Calculated properties

Ta2SiGe3 in Cm was studied in SCAN, where its DOS within ~0.2 eV of EF equals 0.266 states/eV per atom.